Computed values

Calculations on M'-type GdO4Ta with r2SCAN yield a density of 8.81 g/cm³, an energy above competing phases of -63 meV/atom and a cohesive energy of 7.40 eV/atom.
With PBE+U, we obtain for BaSrFe2O6 (R-3m) a density of 5.54 g/cm³ and a states at Fermi level of 0.13 per eV per atom.